Calculated properties

Compound, Space group, System, Theory, Remark, Result
TiNbRuAl2, I4mm, "(110) surface, 8.7 Å film", DFT (PBEsol), -, density of states N(E) averaged over approximately EF ± 0.2 eV 0.690 states/eV per atom
beta-CdH2O2, -, "substitutional Al on the Cd site, biaxially strained by +1% in the ordered crystal's own (0001) plane, 1 out of 6", rev-vdW-DF2, -, energy of substitution -3.07 eV
tetragonal AlGaN4Sc2, "P4/mmm, #123", -, DFT (PBEsol), -, cell volume per atom 10.2 Å³/atom
rhombohedral Sb2SnTe4, "R-3m, #166", "2D form, number of layers: 2", DFT-LDA, -, electron affinity 4.53 eV
hexagonal Mo2NbSe8W, "P-6m2, #187", -, GFN1-xTB (tight binding), doubtful: it relaxed to a cell whose proportions differ from the given one's by over 8%, density of states N(E) averaged over approximately EF ± 0.4 eV 0.338 states/eV per atom
rhombohedral AlInO3, "R3c, #161", "(11-20) face, 10.3 Å thick", HSE06@PBE, -, IP 7.85 eV
rhombohedral Li2Si, "R-3m, #166", "neutral Li interstitial, 24-site supercell", DFT (PBEsol), -, density of states N(E) averaged over approximately EF ± 0.4 eV 0.202 states/eV per atom
MgCdTe2, P3m1, "(11-20) surface, 4.6 Å film", HSE06@PBE, -, calculated band-gap energy 3.33 eV
orthorhombic TiW2, "Fmmm, #69", "(100) face, 9.5 Å thick", DFT (PBE), -, nearest-neighbor distance averaged over all atoms 2.623 Å; vertical distance between the film's topmost and bottommost nuclei 7.909 Å; min. internuclear distance 2.504 Å
rhombohedral Li2NbO6Ta, "R3, #146", "neutral Li vacancy defect (site 1 of 2), 40-atom cell, chemical potentials of the pure elements", DFT (PBEsol), -, formation energy E_f 5.16 eV
Ti3CN2, C2/m, "neutral Ti vacancy (site 1 of 4), 36-atom cell, from the pure elements", PET-OMat-S (machine-learned potential), -, formation energy E_f 3.99 eV
GaAlS3, C2/m, -, PET-MAD-S 1.6 (machine-learned potential), -, isotropic shear modulus μ (Hill approximation) 43.03 GPa; E_Hill 109.3 GPa; νH 0.270; longitudinal acoustic velocity (polycrystalline average) 6.360 km/s; polycrystalline shear wave velocity 3.571 km/s; Debye temperature from elastic constants 443.5 K
orthorhombic BiLi3, "Immm, #71", -, PET-OMAD-S+D3(BJ) (machine-learned potential), -, cell volume per atom 16.8 Å³/atom
monoclinic CrCuO2, "C2/m, #12", "substitutional Pb on the Cr site, 1/8 substitution", r2SCAN meta-GGA, -, total spin moment per cell 2 Bohr magnetons; largest local magnetic moment (spin contribution) 2.828 Bohr magnetons
Hf2Zr2C3N, R3m, "neutral C vacancy (next to 3 Hf and 3 Zr), 32-atom cell", DFT (PBE), -, density of states N(E) averaged over approximately EF ± 0.4 eV 0.222 states/eV per atom
ZrSiO4, I41/amd, "(110) surface, 7.1 Å film", PBE0@PBE, -, IP 9.44 eV
monoclinic Ge3Sb2Se6, "Cm, #8", "substitutional Cd on the Sb site (site 1 of 2), 1/6 substitution", DFT-LDA, -, density of states N(E) averaged over approximately EF ± 0.4 eV 0.132 states/eV per atom
M-type O4TaY, -, "substitutional Ca on the Y site, 1/4 substitution", r2SCAN meta-GGA, -, "cell length a 7.041 Å; unit-cell edge length b 10.97 Å; c-axis lattice parameter 5.066 Å; doped-site bond distance d_avg, averaged over the 8 nearest neighbours 2.421 Å; ΔV_atom/V_atom 0.733 %"
KO, P-62m, "Cl substituting for O (site 1 of 2), 1 in 18", TPSS, -, total spin moment per cell 1 Bohr magnetons; largest local magnetic moment (spin contribution) 0.256 Bohr magnetons
InN, -, "(11-20) face, 9.0 Å thick", PET-OMAD-S (machine-learned potential), -, surface energy 1.43 J/m^2
GaBNP, R3m, -, HSE06@PBE, -, calculated band-gap energy 1.53 eV
Cd3HgS2Se2, Pmm2, "As substituting for Se (next to 2 Cd and 2 Hg), 1 in 8", DFT-LDA, doubtful: it includes the strain energy of another functional's geometry, energy of substitution 1.52 eV
hcp Y, "P6_3/mmc, #194", "(10-10) face, 9.3 Å thick", DFT-LDA, -, surface energy 1.18 J/m^2
Si, -, "neutral lattice vacancy, 32-site supercell", DFT (PBE), "doubtful: the moment doesn't fit the electron count, so bands are partly filled on this k-mesh", total spin moment per cell 0.667 Bohr magnetons; largest local magnetic moment (spin contribution) 0.043 Bohr magnetons
monoclinic Ge2Si2TiZr, "C2, #5", -, vdW-DF-C09, -, density of states N(E) averaged over approximately EF ± 0.4 eV 0.365 states/eV per atom
Cu3Ni2, -, "slab model of the (001) surface, around 12 Å thick, {110} surface in the parent cubic setting, substitutional Rh on the outermost Cu sites", vdW-DF-C09, -, density of states N(E) averaged over approximately EF ± 0.2 eV 1.255 states/eV per atom; spin polarisation in the vicinity of the Fermi level -22.23 %; largest local magnetic moment (spin contribution) 0.514 Bohr magnetons
h-Al2Ti, -, "substitutional Sc on the Ti site, 1/12 substitution", DFT (PBEsol), -, density of states N(E) averaged over approximately EF ± 0.4 eV 0.506 states/eV per atom
Ca2OsH6, Fm-3m, "(111) surface, 16.5 Å film", r2SCAN meta-GGA, -, electron affinity 0.82 eV
InGaSc2O6, Cm, -, MACE-MPA-0 (machine-learned potential), -, cell volume per atom 12.2 Å³/atom
rhombohedral LaNaTe2, "R-3m, #166", "(10-10) face, 5.3 Å thick", r2SCAN meta-GGA, -, surface energy 0.51 J/m^2
P2Te4Ti3Zr, -, 2D form, DFT-LDA, -, density of states N(E) averaged over approximately EF ± 0.4 eV 0.472 states/eV per atom
trigonal C2SiW, "P3m1, #156", "(11-20) face, 7.7 Å thick", DFT (PBE), -, density of states N(E) averaged over approximately EF ± 0.2 eV 0.351 states/eV per atom